Computed values

Ag₃Au₄In₃Sn₂ (R3m, #160) was studied in DFT-r2SCAN, where its theoretical band gap equals 0.00 eV.
Within DFT-PBEsol, Tl2LiAgBr2Cl2 (Pmm2) is found to have a density of 5.789 g/cm³, a mean distance to the nearest neighbour of 2.695 Å, a lattice constant a of 4.114 Å, a lattice constant b of 5.293 Å, a lattice constant c of 9.935 Å and a mean distance from the Tl site to its 14 nearest neighbours of 3.726 Å.
wurtz-kesterite Ag₂S₄SiZn ([010] axis strained uniaxially by -1.5%) was studied in PET-OMAD-S (machine-learned potential), where its energy relative to the unstrained cell equals 0.745 meV/atom and its uniaxial stress, positive in tension equals -0.773 GPa.
Within DFT-r2SCAN, AlCuZr (Imma, #74) ([010] axis strained uniaxially by +3%) is found to have a density of states within about 0.2 eV of the Fermi level of 1.089 states/eV per atom, an energy relative to the unstrained cell of 9.035 meV/atom and a uniaxial stress, positive in tension of 5.885 GPa.
Within DFT-PBEsol, CInSSc (P2/m, #10) ([001] axis strained uniaxially by +1.5%) is found to have a density of states within about 0.2 eV of the Fermi level of 0.155 states/eV per atom, an energy relative to the unstrained cell of 1.585 meV/atom and a uniaxial stress, positive in tension of 2.317 GPa.
Within DFT-r2SCAN, AsBePRb₄ (Cm, #8) is found to have a volume of 37.4 Å³/atom.
Within PET-OMat-S (machine-learned potential), Ba₄MgSn₄Sr₃ (Pm, #6) is found to have an energy of formation of -0.61 eV/atom.
MnFe6Co (P4/mmm) was studied in MEAM (force field), where its shear modulus (Hill average) equals 79.55 GPa, its Young's modulus (Hill average) equals 207.8 GPa, its elastic constant C11 equals 320.9 GPa, its elastic constant C12 equals 67.32 GPa, its elastic constant C13 equals 146.9 GPa and its elastic constant C33 equals 244.0 GPa.
stannite copper cadmium germanium selenide ([110] axis strained uniaxially by -2.4%) was studied in DFT-PBEsol, where its volume equals 22.4 Å³/atom.
Bi₂MgSn (Pmmn, #59) was studied in MACE-MPA-0 (machine-learned potential) (remark: without LO-TO splitting), where its top optical phonon equals 172 cm-1.
Within GAM, Br₃KYb (Pm-3m, #221) ((111)-plane biaxial strain: +1.5%, cell clamped out of plane) (remark: 4f levels left out) is found to have an energy relative to the unstrained cell of 1.712 meV/atom and a mean in-plane stress, positive in tension of 0.677 GPa.
Within EAM (force field), Ti₄W₅ (P-3m1, #164) ((10-10) plane strained biaxially by +2%) is found to have an energy relative to the unstrained cell of 15.62 meV/atom and a mean in-plane stress, positive in tension of 7.362 GPa.
Within DFT-PBEsol, Cd₂Ge₂STe₃ (P4/mmm, #123) is found to have a density of states within about 0.2 eV of the Fermi level of 0.236 states/eV per atom.
Within SevenNet-l3i5 (machine-learned potential), Ni₄S (P-42₁c, #114) is found to have a bulk modulus of 156 GPa.
BeGa₂Te₄ (I-4, #82) ((001) plane strained biaxially by +1%) was studied in DFT-HSE06, where its lattice constant a equals 5.898 Å, its lattice constant c equals 11.68 Å, its density equals 5.385 g/cm³, its mean distance to the nearest neighbour equals 2.523 Å, its shortest distance from Ga to its first shell of neighbours equals 2.636 Å and its longest distance from Ga to its first shell of neighbours equals 2.652 Å.
AlInTe₂ (I4/mcm, #140) was studied in PET-OMAD-S (machine-learned potential), where its energy of formation equals -0.35 eV/atom.